Simulation summary

| formula | case | method | Bader partial charge q on one nitrogen atom lying 3.5 Å from the defect center [e] | Bader partial charge q on one gallium atom lying 3.5 Å from the defect center [e] | Bader partial charge q on one nitrogen atom lying 3.7 Å from the defect center [e] | Bader partial charge q on one gallium atom lying 3.7 Å from the defect center [e] | Bader partial charge q on one gallium atom lying 4.2 Å from the defect center [e] |
|---|---|---|---|---|---|---|---|
| gallium nitride | Ca at the Ga position neighboring F at the N position, charge state -1 | DFT (r2SCAN) | -1.61 | 1.63 | -1.62 | 1.60 | 1.61 |